Simulation summary

* low-density amorphous InGaZnO₄ (5.24 g/cm³), O atom (bonded to 1 Ga and 2 Zn; 3.77 Å from the defect) at interstitial H (charge -1; as a hydroxyl; nearest metals Ga at 2.4 Å, Zn at 2.5 Å, Zn at 2.5 Å, In at 2.6 Å and In at 3.1 Å): r²SCAN (remark: such values missed their lab check; a learned potential made the glass; metals trap two of the electrons, and in HSE06 such forms are almost never as stable as charge +1; includes a lasting rearrangement of the glass) ¹⁷O quadrupole coupling C_Q (eQV_zz/h) 4.39 MHz, asymmetry η_Q of the quadrupole coupling tensor 0.23
* complex of Zr_W and a nearby H adatom in unsupported monolayer 2H-WS₂: rev-vdW-DF2 (remark: the same atoms are lower as another defect; such values missed their lab check) ε(0/1-) − E_v 0.61 eV, E_c − ε(0/1-) 1.25 eV, charge-state transition energy E(0/-1) on the absolute vacuum scale -5.32 eV
* thermal ALD recipe for NiSi₂ that doses nickel 2,4-pentanedionate (Ni(acac)2), SiHCl₃ and H₂ in that order onto the Si-terminated NiSi₂(111) substrate, doses: 10 Pa for 2 s then 100 Pa for 10 s then 100 Pa for 10 s, with 5 s purges, acac: acetylacetonate: a mean-field microkinetic model on rev-vdW-DF2 (worse than guessing on published processes) (remark: this model missed its lab check; the model has no sink for the precursor's carbon, so any that stays limits growth; some by-products' volatility is assumed; saturation is unsure, as dense layers rebuild the surface; no growth of NiSi2, with solid SiO2 favoured; that may be false, as this functional puts deposition too far uphill) net areal density of Ni atoms added per cycle at 200 °C 0.00 atoms/nm², net areal density of Si atoms added per cycle at 200 °C 0.00 atoms/nm², net areal density of Ni atoms added per cycle at 300 °C 0.00 atoms/nm², net areal density of Si atoms added per cycle at 300 °C 0.00 atoms/nm², net areal density of Ni atoms added per cycle at 400 °C 0.011 atoms/nm², net areal density of Si atoms added per cycle at 400 °C 0.011 atoms/nm²
* SiCl₂N(CH₃)₂(a) → SiClN(CH₃)₂(a) + Cl(a) on the (110) face of CsCl-prototype RuSi terminated by both Ru and Si: rev-vdW-DF2 TS Si···Cl distance (bond cleavage) 3.85 Å, magnitude of the imaginary vibrational wavenumber at the saddle point, slab kept rigid 19 cm-1, net charge on the adsorbate at the saddle point (Bader partitioning) -0.15 e, ZPE(TS) − ZPE(reactant state) -0.04 eV
* interstitial H in amorphous In-Zn oxide (In:Zn = 1:5), mean over 4 sites with 2 Zn around the site: HSE (remark: a learned potential made the glass; not checked against measurements; a larger cell would probably lower r2SCAN's barrier at most sites) E_a,min of the single hop from H on metal to hydroxyl, q = -1 1.11 eV
* a-InGaZnO (In:Ga:Zn = 5:1:3), O atom (neighbours Zn at 1.92 Å (which has 4 O), In at 2.04 Å (6 O), In at 2.06 Å (6 O)), pristine structure from quench run 4: HSE06 ΔSCF on r2SCAN geometries (remark: not checked against measurements; a learned potential made the glass) O 1s binding energy relative to the average for oxygen in the defect-free film -0.33 eV
* AlFI₂ adsorbate on Al₃Ti(110), Al-terminated: detailed balance with unit sticking on r2SCAN+rVV10//rev-vdW-DF2 (remark: the same calculation in rev-vdW-DF2 missed its lab check on binding energies) lg(k_des/s⁻¹) at T = 200 °C -8.8, lg(k_des/s⁻¹) at T = 300 °C -4.3, lg(k_des/s⁻¹) at T = 400 °C -1.1
* amorphous In-Ga-Zn oxide (In:Ga:Zn = 5:1:6), O vacancy holding two H (charge +1; as two H on metals; the missing O was bonded to 4 Zn; nearest metals Zn at 1.8 Å, Zn at 1.9 Å, Zn at 1.9 Å, Zn at 2.1 Å and Ga at 3.5 Å): HSE (remark: not checked against measurements; a learned potential made the glass; the structure isn't a minimum in HSE06) energy relative to the average of the two neighboring charge states (positive if this form is never stable) 2.63 eV
* Mo(110) (clean surface), C atom (in C4H10Al; bonded to 3 H and C; 3.3 Å above the adsorbate-free surface's top heavy atom) of reacted AlEt3 (split into C4H10Al (on Mo) and C2H5 (on Mo)), adsorption density 0.89 nm⁻²: r2SCAN ΔSCF on r2SCAN+rVV10 geometries (remark: not checked against measurements; other products may be lower) core-level C 1s binding-energy shift (relative to C bonded to 3 H and C in gaseous AlEt3, after adding the adsorbate-free surface's work function) -1.11 eV, initial-state part of the C 1s shift (relative to C bonded to 3 H and C in gaseous AlEt3, after adding the adsorbate-free surface's work function) 1.27 eV, final-state (screening) part of the C 1s shift (relative to C bonded to 3 H and C in gaseous AlEt3, after adding the adsorbate-free surface's work function) -2.38 eV
* a-InGaZnO (In:Ga:Zn = 4:1:1), Zn atom (bonded to 4 O; 3.50 Å from the defect) at interstitial H (charge -1; as a hydroxyl; nearest metals Ga at 2.5 Å, Zn at 2.7 Å, In at 2.7 Å, Zn at 3.1 Å and In at 3.2 Å): r²SCAN (remark: not checked against measurements; a learned potential made the glass; it may ionize in a larger cell; metals trap two of the electrons, and in HSE06 such forms are almost never as stable as charge +1; without the cell's charged background, about 0.2 eV higher per unit of positive charge; with the core hole its sign may differ) initial-state Zn 1s core-level binding energy shift relative to the Zn average in the defect-free film 0.35 eV, Zn 1s BE shift (initial state only, same atom, defective minus pristine) -0.07 eV
* GaN (gallium nitride), nitrogen-site vacancy adjacent to a gallium-site vacancy, total magnetic moment 1 μB for q = +3 and 2 μB for q = +2: HSE (remark: the spin is unsure; may be a broken-symmetry spin state; such values missed their lab check) E_rel (q = +3, from the q = +2 geometry) 0.60 eV, S_HR in charge state +3, from the geometry of charge state +2 16, effective phonon energy ħΩ in charge state +3, along the +3/+2 configuration coordinate 32 meV, E_rel (q = +2, from the q = +3 geometry) 0.46 eV, S_HR in charge state +2, from the geometry of charge state +3 12, effective phonon energy ħΩ in charge state +2, along the +3/+2 configuration coordinate 30 meV
* an isolated pair of neutral Rh and Au atoms, lowest electronic state found, spin-unrestricted: scalar-relativistic r2SCAN net number of unpaired electrons at 0.4 Å 4, net number of unpaired electrons at 0.5 Å 0.00, net number of unpaired electrons at 0.7 Å 0.00, net number of unpaired electrons at 0.8 Å 2, net number of unpaired electrons at 0.9 Å 2, net number of unpaired electrons at 1 Å 2
* bare Pt(111), reaction [C2H4O]H* + MoCl5 → [C2H4O]MoCl4* + HCl at a full inhibitor layer of ethanol (bound by EtOH → C2H5O* + ½ H2; 4.2 per nm²), 1.67 nm² cell: rev-vdW-DF2//r2SCAN+rVV10 (remark: not checked against measurements; the reference layer relaxed to a lower form) ΔE‡ relative to the separated reactants 0.21 eV, energy barrier with respect to the adsorbed state 1.00 eV, energy of the separated products relative to the separated reactants -0.01 eV
* H₂O₂/Rh(111), clean surface, coverage 1.01 per nm², reacted: split into O (on Rh) and OH2 (on Rh), 1 O-O and 1 O-H bonds opened and 1 O-H bond formed: rev-vdW-DF2 (remark: the same calculation in r2SCAN+rVV10 missed its lab check; other products may be lower) adsorption energy of the reacted state relative to the gas-phase molecule (negative if exothermic) -3.64 eV
* gaseous CoCl3: PBE0-D3(BJ) energy of the broken-symmetry triplet relative to the quintet 80.9 kJ/mol
* surface decomposition of HCO* to CO* + H* on the Si termination of Mo₃Si(110): optB88-vdW//rev-vdW-DF2 (remark: not checked against measurements) energy change of the surface reaction, each species adsorbed on its own -0.48 eV
* acetylacetone (enol) adsorbed on bare α-Al2O3(0001), coverage 0.73 per nm², reacted: split into C5H7O2 (on Al) and H (on O), 1 O-H bond opened: RPBE-D3//r2SCAN+rVV10 (remark: other products may be lower) adsorption energy of the reacted state relative to the gas-phase molecule (negative if exothermic) -2.81 eV
* monoclinic hafnia [P2₁/c], cobalt-for-hafnium substitution, each chemical potential set to the energy per atom of the pure element: r2SCAN with HSE06 band edges (remark: not checked against measurements) formation energy with the Fermi level at midgap 8.26 eV, preferred defect charge q with the electron chemical potential at mid-gap -2 e
* gallium zinc oxide (amorphous, 1 Ga per 5 Zn), Ga atom (bonded to 4 O; 3.55 Å from the defect) at interstitial H (charge -1; as H on metal; nearest metals Zn at 1.6 Å, Zn at 1.8 Å, Zn at 1.9 Å, Zn at 3.3 Å and Zn at 3.4 Å): r²SCAN (remark: not checked against measurements; a learned potential made the glass; usually not the lowest form at this charge; without the cell's charged background, about 0.2 eV higher per unit of positive charge; with the core hole its sign may differ) initial-state Ga 1s core-level binding energy shift relative to the Ga average in the defect-free film 0.32 eV, Ga 1s BE shift (initial state only, same atom, defective minus pristine) 0.07 eV
* N vacancy near the interface of Si₃N₄ deposited on the polar faces of GaN, 3.7 Å from the Ga-face GaN (0001) interface (interface 1) into the amorphous Si₃N₄, bonded to 3 Si, E_F at the GaN VBM, N₂-molecule reservoir: r²SCAN (remark: one site in one model; includes a wider rearrangement of the stack; not checked against measurements) E_form(q = +1) -0.89 eV
* 4-layer stack of InSe in AbbA BccB CaaC AbbA stacking, notation starts at the bottom, capitals mark anions, charge added by symmetric dual gating, carriers thermalized at 300 K, structure kept fixed: r2SCAN+rVV10 (remark: not checked against measurements) fractional carrier population of layer 3 from the bottom at a p-type doping of 1×10¹³ cm⁻² 0.34, fractional carrier population of layer 4 from the bottom at a p-type doping of 1×10¹³ cm⁻² 0.16, fractional carrier population of layer 1 from the bottom at a p-type doping of 0.3×10¹³ cm⁻² 0.15, fractional carrier population of layer 2 from the bottom at a p-type doping of 0.3×10¹³ cm⁻² 0.35, fractional carrier population of layer 3 from the bottom at a p-type doping of 0.3×10¹³ cm⁻² 0.35, fractional carrier population of layer 4 from the bottom at a p-type doping of 0.3×10¹³ cm⁻² 0.15
* ligand-exchange equilibrium [Zr(OH)₄(H₂O)₂] + NH₂OH ⇌ [Zr(NH₂O)(OH)₃(H₂O)₂] + H₂O in water, ligand, in any protonation state: hydroxylamine: ωB97M-V/SMD//B3LYP-D4 with no outer waters (remark: not checked against measurements, and ωB97M-V/SMD's mean absolute error on binding constants is 8.1 log units) log10 equilibrium constant (25 °C) 1.4, Δ_rG⦵(25 °C) -8.1 kJ/mol
* polar orthorhombic (Pca21) ZrO₂ with V on 12.5% of the cation sites and N on 6.25% of the anion sites, fully relaxed Zr₂₈V₄O₆₀N₄ supercell, one special quasi-random structure: GGA-PBEsol (remark: a more distorted form of the stress-free polar phase is lower) one third of the trace of the static dielectric tensor at fixed strain 31.0, long-axis (a) static dielectric constant, strain-clamped 22.9, κ along b (static, fixed strain) 35.0, static dielectric tensor component ε_33 at fixed strain, with 3 along the polar axis c 35.1
* 4H-silicon carbide, silicon-site vacancy adjacent to a fluorine-for-carbon substitution, 4H polytype, charge +2, spin 3/2, on the hexagonal site of Si and the quasi-cubic site of C, about Cs symmetry, nucleus: C with 3 Si at 1.84 to 1.85 Å, with the most spin, mean of 3 alike: PBEsol on HSE06 geometries (remark: a state with opposed spins is lower; not HSE06's ground state) isotropic HFCC for ¹³C 28.0 MHz, b(¹³C) (where A∥ = a + 2b) 19.0 MHz, spin-up minus spin-down electron count in the atom's Voronoi cell 0.686 electrons